Computed values

orthorhombic Fe3PtPdNi in Amm2, (010) surface, 5.5 Å thick film by MACE-MPA-0 (machine-learned potential) → E_surf 1.94 J/m^2
tetragonal Sc2Ni2In in P4/mbm by PET-OMat-S (machine-learned potential) → enthalpy of formation -0.54 eV atom⁻¹